First-principles data

- gaseous PH3, name: phosphine: B2GP-PLYP-D3(BJ)//ωB97X-D3(BJ) (remark: not checked against measurements) adiabatic ionization potential 9.68 eV
- gaseous WO(OMe), name: methoxooxotungsten: r²SCAN-D4//ωB97X-D3(BJ) (remark: not checked against measurements; a ground state's spin is unsure) adiabatic ionization potential 7.62 eV, EA_adiab 1.07 eV, anion vertical electron detachment energy (VEDE) 1.16 eV